DFT results

compound & symmetry & case & functional & remark & result \\
\hline
hcp Ba & P63/mmc & (0001) surface, 10.7 Å film & MS-PBEl & - & density of states N(E) averaged over approximately EF ± 0.2 eV 2.267 states/eV per atom \\
Ga2Sc4O (100) & No. 139 & d_slab = 10.4 Å & SOGGA & doubtful: it includes the strain energy of another functional's geometry & surface energy γ 1.5 J/m^2 \\
GaInN2 (010) & No. 26 & d_slab = 11.6 Å & DFT-r2SCAN & - & surface energy γ 1.6 J/m^2 \\
Mn2Ge & No. 139 & - & r²SCAN-L & - & density of states N(E) averaged over approximately EF ± 0.4 eV 0.844 states/eV per atom; spin polarisation near the Fermi level 13.97 %; largest on-site spin moment 2.994 μB \\
HgZnSSe & Cm & Te substituting for S (next to 1 Hg and 3 Zn), 1 in 9 & HISS & - & theoretical max. energy gap near EF 1.144 eV; theoretical E_LUMO − E_HOMO 1.144 eV \\
Pd5CrP & No. 123 & Se on the P site, 1 out of 4 & DFT-PBEsol & - & density of states N(E) averaged over approximately EF ± 0.4 eV 0.738 states/eV per atom; spin polarisation near the Fermi level 69.56 %; net magnetic moment of the simulation cell (spin only) 13.91 μB; largest on-site spin moment 3.161 μB \\
La4GeAs2 & I-42d & Al substituting for As, 1 in 8 & DFT-PBEsol & - & density of states N(E) averaged over approximately EF ± 0.4 eV 0.785 states/eV per atom \\
In2CrSe2S2 & No. 74 & - & DFT-r2SCAN & - & density of states N(E) averaged over approximately EF ± 0.4 eV 0.288 states/eV per atom; spin polarisation near the Fermi level 36.59 %; largest on-site spin moment 3.380 μB; E_mix (ref. CrIn2Se4 and CrIn2S4, both Imma) 1.732 meV per atom \\
PtGeTe & Pca21 & neutral Te vacancy, 24-atom cell & DFT-HSE06 & - & theoretical max. energy gap near EF 0.250 eV; theoretical E_LUMO − E_HOMO 0.250 eV \\
Sn4Al (001) & No. 68 & d_slab = 13.2 Å & DFT (LDA) & doubtful: it includes the strain energy of another functional's geometry & surface energy γ 0.6 J/m^2 \\
Al3Ga4N3P4 & No. 8 & neutral vacancy on the Al sublattice (next to 1 N), 42-atom cell, chemical potentials of the pure elements & DFT (LDA) & doubtful: it includes the strain energy of another functional's geometry & energy of formation 3.6 eV \\
GaZrSe (100) & No. 129 & d_slab = 5.5 Å & v2-sregTM & - & density of states N(E) averaged over approximately EF ± 0.2 eV 0.548 states/eV per atom \\